Compound & Space group & Case & Theory & Theoretical band gap [eV] \\
\hline
Mg5S4Te & I-4m2 & +2.25% biaxial strain in the (001) plane & hybrid DFT (HSE06) & 2.73 \\